{"formula": "atomic boron adsorbed on the Si–Ti-terminated (210) surface of TiSi", "case": "axes b < c < a, 1.0 B atoms/nm², most stable site", "xc": "rev-vdW-DF2", "height of the boron atom over the uppermost atoms of the pristine surface [Å]": 0.52, "shortest B–Si distance [Å]": 2.04, "shortest B–Ti distance [Å]": 2.10, "B Bader charge [e]": -1.30}
{"formula": "saddle point for B diffusing into ferromagnetic Ni(100)", "case": "1.8 B atoms/nm², between its most stable site on the surface and that up to 2.15 Å deep", "xc": "rev-vdW-DF2", "height of the boron atom over the uppermost atoms of the pristine surface [Å]": -0.23, "shortest B–Ni distance [Å]": 1.84, "B Bader charge [e]": 0.06, "ΔM_slab [Bohr magnetons]": -2.0}
{"formula": "Al/Co-terminated CoAl(110) with B at the transition state for inward diffusion", "case": "1.5 B atoms/nm², between its most stable site up to 2.15 Å deep and that 2.15 to 4.3 Å deep", "xc": "rev-vdW-DF2", "height of the boron atom over the uppermost atoms of the pristine surface [Å]": -2.92, "shortest B–Co distance [Å]": 1.81, "shortest B–Al distance [Å]": 2.00, "B Bader charge [e]": -1.01}